- ScHfZr$_{2}$O in P4/mmm, No. 123: r2SCAN meta-GGA average QTAIM atomic volume of Sc 12.2 Å³, average QTAIM atomic volume of Hf 28.5 Å³, average QTAIM atomic volume of Zr 20.2 Å³, average QTAIM atomic volume of O 10.9 Å³
- YRhF7 in P21/c: r2SCAN meta-GGA average QTAIM atomic volume of Y 11.8 Å³, average QTAIM atomic volume of Rh 10.4 Å³, average QTAIM atomic volume of F 14.1 Å³
- LaCrAsO in P4/nmm, No. 129: r2SCAN meta-GGA average QTAIM atomic volume of La 19.7 Å³, average QTAIM atomic volume of Cr 13.8 Å³, average QTAIM atomic volume of As 28.7 Å³, average QTAIM atomic volume of O 13.3 Å³
- Y$_{6}$CTe$_{2}$ in P2$_{1}$/c, No. 14: r2SCAN+rVV10 average QTAIM atomic volume of Y 23.3 Å³, average QTAIM atomic volume of C 20.7 Å³, average QTAIM atomic volume of Te 39.2 Å³
- Y$_{2}$Zn$_{3}$Al in Cm, No. 8: r2SCAN meta-GGA average QTAIM atomic volume of Y 16.8 Å³, average QTAIM atomic volume of Zn 22.3 Å³, average QTAIM atomic volume of Al 19.6 Å³
- Zn$_{3}$In$_{2}$F$_{8}$ in C2/m, No. 12: r2SCAN+rVV10 average QTAIM atomic volume of Zn 8.6 Å³, average QTAIM atomic volume of In 35.0 Å³, average QTAIM atomic volume of F 14.6 Å³
- Ag2PO4 in P-1: r2SCAN meta-GGA average QTAIM atomic volume of Ag 18.2 Å³, average QTAIM atomic volume of P 2.9 Å³, average QTAIM atomic volume of O 13.8 Å³
- CeCdBr$_{6}$ in C2/m, No. 12: r2SCAN+rVV10 average QTAIM atomic volume of Ce 18.7 Å³, average QTAIM atomic volume of Cd 16.9 Å³, average QTAIM atomic volume of Br 37.0 Å³